Calculated properties

| Compound | Space group | Functional | Density [g/cm³] | Energy above competing phases [meV/atom] | Cohesive energy [eV/atom] |
|---|---|---|---|---|---|
| Nb6I13F | No. 36 | r2SCAN+rVV10 | 5.36 | 33 | 3.79 |